DFT results

Crystal & System & Functional & Remark & Result \\
\hline
indium gallium oxide (amorphous, 1 In per 5 Ga) & Ga atom (bonded to 4 O; 3.18 Å from the defect) at an O vacancy holding two H (charge 0; as two H on metals; the missing O was bonded to 3 Ga; nearest metals Ga at 1.9 Å, Ga at 2.0 Å, Ga at 2.1 Å, Ga at 3.7 Å and Ga at 3.9 Å) & HSE06 on r²SCAN geometries & such values missed their lab check; a learned potential made the glass & gallium-71 quadrupolar coupling C_Q -20.4 MHz \\
gallium zinc oxide (amorphous, 1 Ga per 2 Zn) & Ga atom (bonded to 4 O; 3.80 Å from the defect) at interstitial H (charge -1; as a hydroxyl; nearest metals Zn at 2.5 Å, Ga at 2.5 Å, Zn at 2.6 Å, Zn at 2.7 Å and Zn at 3.0 Å) & LAK on r²SCAN geometries & such values missed their lab check; a learned potential made the glass; metals trap two of the electrons, and in HSE06 such forms are almost never as stable as charge +1; includes a lasting rearrangement of the glass & gallium-71 quadrupolar coupling C_Q 16.2 MHz \\
am-Ga$_{2}$O$_{3}$ & Ga atom (bonded to 4 O; 3.34 Å from the defect) at an O vacancy (charge +2; the missing O was bonded to 3 Ga; nearest metals Ga at 1.7 Å, Ga at 2.0 Å, Ga at 2.8 Å, Ga at 3.3 Å and Ga at 3.3 Å) & HSE06 on r²SCAN geometries & such values missed their lab check; a learned potential made the glass; includes a lasting rearrangement of the glass; the sign means little, as η is near 1 & gallium-71 quadrupolar coupling C_Q 20.3 MHz \\
amorphous In-Ga-Zn oxide (In:Ga:Zn = 1:3:2) & Ga atom (bonded to 4 O; 3.03 Å from the defect) at an O vacancy holding one H (charge +1; as H on metal; the missing O was bonded to 2 In, 1 Ga and 1 Zn; nearest metals In at 2.0 Å, Zn at 2.1 Å, In at 2.4 Å, Ga at 3.0 Å and Ga at 3.3 Å) & HSE06 on r²SCAN geometries & such values missed their lab check; a learned potential made the glass & gallium-71 quadrupolar coupling C_Q 44.3 MHz \\
gallium zinc oxide (amorphous, 2 Ga per 1 Zn) & Ga atom (bonded to 4 O; 3.34 Å from the defect) at an O vacancy holding two H (charge 0; as two H on metals; the missing O was bonded to 2 Ga and 2 Zn; nearest metals Zn at 1.7 Å, Ga at 2.0 Å, Ga at 2.2 Å, Zn at 2.4 Å and Zn at 3.5 Å) & r²SCAN & such values missed their lab check; a learned potential made the glass & gallium-71 quadrupolar coupling C_Q 25.0 MHz; quadrupole asymmetry parameter η 0.11 \\
amorphous InGaZnO_x (In/Ga/Zn molar ratio 1/4/1) & Ga atom (bonded to 5 O; 3.66 Å from the defect) at an O vacancy (charge 0; the missing O was bonded to 3 Ga and 1 Zn; nearest metals Ga at 1.4 Å, Ga at 1.8 Å, Ga at 2.4 Å, Zn at 2.5 Å and Ga at 3.7 Å) & HSE06 on r²SCAN geometries & such values missed their lab check; a learned potential made the glass & gallium-71 quadrupolar coupling C_Q 16.4 MHz \\
gallium zinc oxide (amorphous, 5 Ga per 1 Zn) & Ga atom (bonded to 4 O; 3.90 Å from the defect) at an O vacancy holding one H (charge -1; as H on metal; the missing O was bonded to 3 Ga; nearest metals Ga at 1.8 Å, Ga at 1.8 Å, Ga at 2.5 Å, Ga at 3.4 Å and Ga at 3.7 Å) & HSE06 on r²SCAN geometries & such values missed their lab check; a learned potential made the glass; metals trap two of the electrons & gallium-71 quadrupolar coupling C_Q 11.3 MHz \\
indium gallium oxide (amorphous, 1 In per 1 Ga) & Ga atom (bonded to 4 O; 3.66 Å from the defect) at an O vacancy holding one H (charge +1; as H on metal; the missing O was bonded to 3 Ga; nearest metals Ga at 1.7 Å, Ga at 2.0 Å, Ga at 2.3 Å, Ga at 3.3 Å and In at 3.5 Å) & LAK on r²SCAN geometries & such values missed their lab check; a learned potential made the glass & gallium-71 quadrupolar coupling C_Q 13.1 MHz \\
amorphous InGaZnO_x (In/Ga/Zn molar ratio 2/3/1) & Ga atom (bonded to 4 O at 1.84 to 1.92 Å), defect-free, quenched sample 5 & LAK on r²SCAN geometries & such values missed their lab check; a learned potential made the glass & gallium-71 quadrupolar coupling C_Q -11.7 MHz \\
amorphous In-Ga oxide (In:Ga = 1:2) & Ga atom (bonded to 5 O at 1.86 to 1.96 Å), defect-free, quenched sample 8 & r²SCAN with semicore states & such values missed their lab check; a learned potential made the glass & gallium-71 quadrupolar coupling C_Q 18.3 MHz \\
gallium zinc oxide (amorphous, 1 Ga per 5 Zn) & Ga atom (bonded to 4 O at 1.79 to 1.88 Å) (the higher in coupling of 2 such), defect-free, quenched sample 5 & LAK on r²SCAN geometries & such values missed their lab check; a learned potential made the glass & gallium-71 quadrupolar coupling C_Q 16.3 MHz \\
amorphous InGaZnO_x (In/Ga/Zn molar ratio 2/1/1) & Ga atom (with a share of the trapped electrons; neighbours O at 1.85, 1.89 and 2.00 Å; nearest metal Ga at 2.56 Å; 1.57 Å from the defect) at an O vacancy (charge 0; the missing O was bonded to 1 In, 2 Ga and 1 Zn; nearest metals Ga at 1.6 Å, Ga at 1.6 Å, In at 2.2 Å, Zn at 2.4 Å and In at 3.7 Å) & r²SCAN & such values missed their lab check; a learned potential made the glass & gallium-71 quadrupolar coupling C_Q -19.2 MHz; quadrupole asymmetry parameter η 0.86 \\
a-InGaZnO$_{4}$ cooled at a rate of 3 × 10¹² K/s & Ga atom (neighbours O at 1.82, 1.83, 1.88 and 1.96 Å; nearest metal Zn at 2.91 Å; 2.09 Å from the defect) at an O vacancy (charge +2; the missing O was bonded to 2 In and 1 Ga; nearest metals In at 2.0 Å, Ga at 2.1 Å, Ga at 2.5 Å, In at 2.7 Å and Ga at 3.3 Å) & r²SCAN & such values missed their lab check; a learned potential made the glass & gallium-71 quadrupolar coupling C_Q 32.4 MHz; quadrupole asymmetry parameter η 0.72 \\
amorphous In-Ga-Zn oxide (In:Ga:Zn = 3:1:1) & Ga atom (bonded to 4 O at 1.83 to 1.99 Å), defect-free, quenched sample 7 & LAK on r²SCAN geometries & such values missed their lab check; a learned potential made the glass & gallium-71 quadrupolar coupling C_Q 20.8 MHz \\
amorphous In-Ga-Zn oxide (In:Ga:Zn = 3:2:1) & Ga atom (neighbours O at 1.88, 1.91, 1.91 and 2.00 Å; H at 1.69 Å; nearest metal Zn at 2.91 Å; 1.69 Å from the defect) at interstitial H (charge -1; as H on metal; nearest metals Ga at 1.7 Å, In at 2.1 Å, In at 2.1 Å, In at 2.9 Å and Ga at 3.2 Å) & HSE06 on r²SCAN geometries & such values missed their lab check; a learned potential made the glass; usually not the lowest form at this charge & gallium-71 quadrupolar coupling C_Q -17.0 MHz; quadrupole asymmetry parameter η 0.40 \\
amorphous In-Ga oxide (In:Ga = 2:1) & Ga atom (bonded to 5 O at 1.87 to 2.13 Å), defect-free, quenched sample 6 & LAK on r²SCAN geometries & such values missed their lab check; a learned potential made the glass; the sign means little, as η is near 1 & gallium-71 quadrupolar coupling C_Q -18.4 MHz \\
amorphous InGaZnO_x (In/Ga/Zn molar ratio 1/1/2) & Ga atom (neighbours O at 1.87, 1.89, 1.91 and 2.17 Å; H at 1.69 Å; nearest metal Zn at 2.93 Å; 1.69 Å from the defect) at an O vacancy with one H 2.4 Å away (charge -1; as H on metal; the missing O was bonded to 1 In, 1 Ga and 2 Zn; the metals nearest to the vacant site are Zn at 1.5 Å, Zn at 1.6 Å, In at 2.0 Å, Ga at 3.0 Å and Ga at 3.6 Å) & r²SCAN & such values missed their lab check; a learned potential made the glass; it may ionize in a larger cell; metals trap two of the electrons, and in HSE06 such forms are almost never as stable as charge +1; includes a lasting rearrangement of the glass & gallium-71 quadrupolar coupling C_Q 15.4 MHz; quadrupole asymmetry parameter η 0.57 \\
amorphous In-Ga-Zn oxide (In:Ga:Zn = 1:2:1) & Ga atom (bonded to 4 O at 1.82 to 1.91 Å), defect-free, quenched sample 5 & LAK on r²SCAN geometries & such values missed their lab check; a learned potential made the glass & gallium-71 quadrupolar coupling C_Q 11.8 MHz \\
amorphous InGaZnO_x (In/Ga/Zn molar ratio 1/3/6) & Ga atom (bonded to 4 O at 1.78 to 1.95 Å), defect-free, quenched sample 6 & LAK on r²SCAN geometries & such values missed their lab check; a learned potential made the glass & gallium-71 quadrupolar coupling C_Q -29.8 MHz \\
gallium zinc oxide (amorphous, 1 Ga per 1 Zn) & Ga atom (with a share of the trapped electrons; neighbours O at 1.83, 1.91 and 1.97 Å; nearest metal Zn at 2.34 Å; 4.07 Å from the defect) at interstitial H (charge -1; as a hydroxyl; nearest metals Zn at 2.2 Å, Zn at 2.3 Å, Zn at 2.4 Å, Zn at 2.5 Å and Zn at 2.8 Å) & HSE06 on r²SCAN geometries & such values missed their lab check; a learned potential made the glass; metals trap two of the electrons; includes a lasting rearrangement of the glass; the sign means little, as η is near 1 & gallium-71 quadrupolar coupling C_Q -31.4 MHz; quadrupole asymmetry parameter η 0.94 \\
amorphous InGaZnO_x (In/Ga/Zn molar ratio 5/1/3) & Ga atom (bonded to 5 O; 3.67 Å from the defect) at an O vacancy holding one H (charge -1; as H on metal; the missing O was bonded to 3 In and 1 Zn; nearest metals In at 1.6 Å, In at 2.0 Å, Zn at 2.1 Å, In at 2.7 Å and In at 3.4 Å) & r²SCAN & such values missed their lab check; a learned potential made the glass; it may ionize in a larger cell; metals trap two of the electrons, and in HSE06 such forms are almost never as stable as charge +1 & gallium-71 quadrupolar coupling C_Q -24.8 MHz; quadrupole asymmetry parameter η 0.37 \\